Computed values

Calculations on outward diffusion of H at the TiN(100) surface (the weakest-bound atom of a 9.8 H atoms/nm² adlayer (7 per cell), others kept on the surface, from its most stable site 2.15–4.3 Å deep to its most stable site within 2.15 Å below the surface, tunnelling neglected) with BEEF-vdW + harmonic transition-state theory on rescaled rev-vdW-DF2 geometries and vibrations (remark: not checked against measurements) yield a log10 of the rate constant in s⁻¹ (200 °C) of 9.1, a log10 of the rate constant in s⁻¹ (300 °C) of 9.9 and a log10 of the rate constant in s⁻¹ (400 °C) of 10.4.

With r2SCAN+rVV10 + harmonic transition-state theory on rescaled rev-vdW-DF2 geometries and vibrations, we obtain for P migration at Mo(110) (toward the bulk) (1.8 P/nm², most stable surface site → most stable subsurface site within the top 2.15 Å) (remark: not checked against measurements; the saddle leads to a state with a displaced host atom) a log10 of the rate constant in s⁻¹ (200 °C) of -60.5, a log10 of the rate constant in s⁻¹ (300 °C) of -47.7 and a log10 of the rate constant in s⁻¹ (400 °C) of -38.8.

Calculations on carbon outdiffusion at the titanium (0001) surface (C_sub → C_ads at 1.9 atoms nm⁻², minimum-energy sites, subsurface site taken within the first 2.15 Å) with RPBE + harmonic transition-state theory on rescaled rev-vdW-DF2 geometries and vibrations (remark: the same calculation in rev-vdW-DF2 missed its lab check; magnetic, but relaxed without spin) yield a log10 of the rate constant in s⁻¹ (200 °C) of 3.3, a log10 of the rate constant in s⁻¹ (300 °C) of 5.1 and a log10 of the rate constant in s⁻¹ (400 °C) of 6.3.

Calculations on inward hopping of N at the Al termination of Al<sub>3</sub>Ta(110) (4.3 nitrogen adatoms per square nanometer (3 per cell), all left on the surface but the most weakly bound, which moves from its best buried site no deeper than 2.15 Å to its best site 2.15 to 5 Å deep) with BEEF-vdW + harmonic transition-state theory on rescaled rev-vdW-DF2 geometries and vibrations (remark: not checked against measurements) yield a log10 of the rate constant in s⁻¹ (200 °C) of -4.5, a log10 of the rate constant in s⁻¹ (300 °C) of -1.4 and a log10 of the rate constant in s⁻¹ (400 °C) of 0.7.